DFT results

Compound	Symmetry	System	Theory	Remark	Result
monoclinic Ag₄O₄PbSr	C2	+3% biaxial strain in (010), no Poisson relaxation	PBE	-	strain energy 11.51 meV per atom; mean in-plane normal stress in the tension-positive convention 3.043 GPa
monoclinic AgFe₃Ni₂Pt₆	C2/m	-2.4% equibiaxial strain in (010)	SevenNet-0 (machine-learned potential)	-	strain energy 12.64 meV per atom; mean in-plane normal stress in the tension-positive convention -5.615 GPa
GaAl4As5	R3m	+2.4% biaxial strain in the (0001) plane	PET-MAD-S 1.6 (machine-learned potential)	-	strain energy 12.37 meV per atom; mean in-plane normal stress in the tension-positive convention 3.458 GPa
Mg3ZnSi2O8	R-3m	+1.6% biaxial strain in the (0001) plane	PBE	-	strain energy 5.330 meV per atom; mean in-plane normal stress in the tension-positive convention 5.642 GPa
tetragonal PdRh	P4/mmm	-3.6% uniaxial deformation along [110], cell otherwise fixed	MACE-MPA-0 (machine-learned potential)	-	strain energy 16.89 meV per atom; uniaxial stress (tension positive) -10.78 GPa
rock-salt InN	-	+1.6% uniaxial deformation along [001], cell otherwise fixed	MACE-MPA-0 (machine-learned potential)	-	strain energy 2.622 meV per atom; uniaxial stress (tension positive) 3.907 GPa
rhombohedral Bi₂GeI₂	R3̄m	-1.2% equibiaxial strain in (0001)	PBE+D3(BJ)	-	strain energy 2.239 meV per atom; mean in-plane normal stress in the tension-positive convention -0.858 GPa
orthorhombic Co₂Ni₃Si₁₀	Immm	uniaxial strain ε = +3% along [100]	r²SCAN	-	strain energy 7.992 meV per atom; uniaxial stress (tension positive) 6.868 GPa
WSeS	Cm	-1% biaxial strain in the (001) plane	PET-OMAD-S+D3(BJ) (machine-learned potential)	-	strain energy 3.379 meV per atom; mean in-plane normal stress in the tension-positive convention -3.062 GPa
rhombohedral BaO₃Ti	R3m	-3% equibiaxial strain in (0001)	rigid-ion Morse (force field)	doubtful	strain energy 29.62 meV per atom; mean in-plane normal stress in the tension-positive convention -13.05 GPa
ilmenite-type NiO₃Ti	-	-1.2% equibiaxial strain in (0001)	PET-OMat-S (machine-learned potential)	-	strain energy 3.449 meV per atom; mean in-plane normal stress in the tension-positive convention -4.498 GPa
Ni2Cu5	C2/m	-3% biaxial strain in the (001) plane	PET-OMat-S (machine-learned potential)	-	strain energy 15.78 meV per atom; mean in-plane normal stress in the tension-positive convention -7.760 GPa
orthorhombic O₃PbZr	Amm2	+3.38% [001]/[010] shear strain	PET-OMAD-S+D3(BJ) (machine-learned potential)	-	strain energy 1.898 meV per atom; σ_shear 1.228 GPa
W3MoS8	P-6m2	+2.4% uniaxial strain along [0001]	GFN1-xTB (tight binding)	-	strain energy 2.217 meV per atom; uniaxial stress (tension positive) 1.595 GPa
trigonal AlGa₂P₃	P3m1	+2.4% biaxial strain in (0001), no Poisson relaxation	GFN1-xTB (tight binding)	-	strain energy 12.73 meV per atom; mean in-plane normal stress in the tension-positive convention 3.632 GPa
27R-SiC	R3m	+1% biaxial strain in the (0001) plane	Vashishta (force field)	-	strain energy 2.852 meV per atom; mean in-plane normal stress in the tension-positive convention 4.339 GPa
SSeTi	-	two-dimensional structure, uniaxial ΔL/L0 = -1.2% along the in-plane direction orthogonal to a shortest lattice vector	MACE-MPA-0 (machine-learned potential)	-	strain energy 1.221 meV per atom; uniaxial stress (tension positive) -0.935 N/m
trigonal O₉Ta₂Zn₄	P3̄c1	-1.5% equibiaxial strain in (0001)	PET-MAD-S 1.6 (machine-learned potential)	-	strain energy 5.526 meV per atom; mean in-plane normal stress in the tension-positive convention -5.464 GPa
hexagonal N₂NbTa	P6̄	-2.4% equibiaxial strain in (0001)	PBE	doubtful	strain energy 26.96 meV per atom
hcp Cu	-	+3% biaxial strain in (112̄0), no Poisson relaxation	PBEsol	doubtful	strain energy 16.37 meV per atom; mean in-plane normal stress in the tension-positive convention 9.470 GPa
SrHfMo2P6	Pma2	+1.5% biaxial strain in the (001) plane	PET-OMAD-S (machine-learned potential)	-	strain energy 5.261 meV per atom; mean in-plane normal stress in the tension-positive convention 3.210 GPa
CuPt-type AsGa₂Sb	-	-1.5% equibiaxial strain in (0001)	PET-OMat-S (machine-learned potential)	-	strain energy 4.494 meV per atom; mean in-plane normal stress in the tension-positive convention -1.811 GPa
HT-clinoenstatite MgO₃Si	-	uniaxial strain ε = -2% along [001]	PBE	-	strain energy 2.517 meV per atom; uniaxial stress (tension positive) -3.394 GPa
monoclinic PtS₄Sn	P2/m	-1.5% equibiaxial strain in (001)	MACE-MPA-0+D3(BJ) (machine-learned potential)	-	strain energy 2.851 meV per atom; mean in-plane normal stress in the tension-positive convention -1.504 GPa
tetragonal Ag₂AlGaS₄	I4̄	+2.4% equibiaxial strain in (001)	PET-OMAD-S (machine-learned potential)	-	strain energy 4.242 meV per atom; mean in-plane normal stress in the tension-positive convention 1.342 GPa
orthorhombic AgCuO	Cmcm	+3% biaxial strain in (100), no Poisson relaxation	PET-OMat-S (machine-learned potential)	-	strain energy 7.703 meV per atom; mean in-plane normal stress in the tension-positive convention 2.502 GPa
orthorhombic IrO₄Ti	Pmmm	uniaxial strain ε = +2% along [010]	MACE-MPA-0 (machine-learned potential)	-	strain energy 4.199 meV per atom; uniaxial stress (tension positive) 6.050 GPa
trigonal AlAsB₂P₂	P3m1	+2.4% uniaxial deformation along [0001], cell otherwise fixed	PET-MAD-S 1.6 (machine-learned potential)	-	strain energy 7.702 meV per atom; uniaxial stress (tension positive) 6.683 GPa
rhombohedral CaHfLa₂Zn₄	R3̄m	uniaxial strain ε = +2% along [0001]	MACE-MPA-0 (machine-learned potential)	-	strain energy 2.145 meV per atom; uniaxial stress (tension positive) 1.406 GPa
SrPb3	Pm-3m	+2% biaxial strain in the (111) plane	PET-OMAD-S (machine-learned potential)	-	strain energy 5.098 meV per atom; mean in-plane normal stress in the tension-positive convention 1.277 GPa
monoclinic O₈Ti₃V	Cm	-1% equibiaxial strain in (001)	MACE-MPA-0 (machine-learned potential)	-	strain energy 1.995 meV per atom; mean in-plane normal stress in the tension-positive convention -2.609 GPa
fcc Pd	-	-3% equibiaxial strain in (110)	MEAM (force field)	-	strain energy 21.22 meV per atom; mean in-plane normal stress in the tension-positive convention -7.745 GPa